DFT results

Crystal	Space group	Case	Method	Result
Co₁₀MgSi₅Zn₄	#83	-	r²SCAN	formation energy -0.3 eV atom⁻¹
AlCNSi	#31	(130) facet	r²SCAN	γ_surf 2.5 J m⁻²